DFT results

FePt2Ni4 (11-20) (R-3m), film 4.0 angstroms in thickness
functional: PBE
density of states within about 0.2 eV of the Fermi level: 1.495 states/eV per atom
spin polarisation near the Fermi level: -69.48 %
largest spin moment on one atom: 3.060 μB

Mg2SnSiN4 (P21)
functional: MACE-MPA-0 (machine-learned potential)
volume: 13 Å³/atom

W2NiCuAl4 (P4/mmm), Nb atom occupying a W lattice site (next to 8 Al and 4 Cu), dopant: Nb, 25%
functional: LDA
density of states within about 0.4 eV of the Fermi level: 0.727 states/eV per atom

ScIn3O6 (R3)
functional: SevenNet-0+D3(BJ) (machine-learned potential)
elastic constant C44: 57.75 GPa